Computed values

crystal; symmetry; case; theory; density of electronic states g(E) within roughly 0.4 eV on either side of the Fermi level [states/eV per atom]
Cu₇W₆; R3̄m; +3% strain applied along the [11̄00] axis; r2SCAN+SOC; 0.630